First-principles data

Compound	Symmetry	Case	Method	Remark	Result	lab value
MgZn5O6 (magnesium zinc oxide)	No. 8	-	HSE06@PBE	-	theoretical smallest direct gap 2.788 eV	-
HfGeSi2O8	No. 47	+1.2% [100] uniaxial strain	PBE	-	theoretical smallest direct gap 1.598 eV	-
TiO2 (titanium oxide)	No. 180	-	PBEsol	doubtful	hole mass (harmonic mean over directions) 1.694 m_e	TiO2 (anatase, I41/amd): hole mass = 0.8 m_e
Li2N2S3O3	No. 5	+1% [100] uniaxial strain	r2SCAN	-	energy relative to the unstrained cell 0.193 meV/atom; uniaxial stress, positive in tension 0.401 GPa	-
CdZnSeTe	No. 156	(0001) plane strained biaxially by -0.5%	PBEsol	-	strain normal to the (0001) plane 0.350 %	-
In2O (indium oxide)	No. 224	-	LDA	without LO-TO splitting	highest zone-center phonon frequency 334 cm-1	-
Lu2AlAs3 (lutetium aluminum arsenide)	No. 187	-	PBE	-	formation energy -0.9 eV/atom	-
YMn2Al3 intermetallic	No. 191	-	LDA	-	volume 16 Å³/atom	-